Computed values

Compound	Space group	Functional	Result
Y5Pt2In4	Pbam	DFT (r2SCAN)	elastic constant C44 43.7 GPa; elastic constant C55 53.4 GPa; elastic constant C66 42.8 GPa
Ba3WO5Cl2	Cmcm	DFT (r2SCAN)	valence-band separation Ev1 − Ev2 0.08 eV
C12H12ClNO2S3	P-1	r2SCAN+rVV10 shifted to the HSE06 gap	long-wavelength limit of the optical refractive index n∞ 1.95; ε_inf 3.81; index of refraction at 589 nm 2.14; long-wavelength birefringence 0.719; Δn at 589 nm 1.078; lowest photon energy with direct absorption coefficient α_dir ≥ 1 μm⁻¹ 2.71 eV
VPd14Ag	P4/mmm	DFT (r2SCAN)	E_form -0.09 eV atom⁻¹